DFT results

Pm-3m HfRu(110) on Cmc21 Si2N2O(010); r²SCAN+rVV10; closest atomic contact across the interface: 2.23 Å; interface dipole potential step ΔV: -0.112 eV
MnSb(10-10) deposited on BiInO3(100); r²SCAN+rVV10; closest atomic contact across the interface: 1.96 Å; interface dipole potential step ΔV: 0.489 eV
Pt(111) deposited on Ba2TiO4(001); r²SCAN+rVV10; closest atomic contact across the interface: 2.03 Å; interface dipole potential step ΔV: 2.37 eV
TmTl(110) deposited on InNbO4(110); r²SCAN+rVV10; closest atomic contact across the interface: 2.07 Å; interface dipole potential step ΔV: -0.0339 eV